Simulation summary

[r2SCAN+SOC] orthorhombic Cs₂TaBr₂Cl₂I₂ (space group Fmmm): enthalpy of mixing ΔH_mix from the I4/mmm end members Cs₂TaCl₄I₂ and Cs₂TaBr₄I₂ = -1.278 meV atom⁻¹